Calculated properties

r²SCAN+rVV10 gives the (112) surface of LiInSe2 (P-4m2) a surface energy γ of 0.56 J/m^2.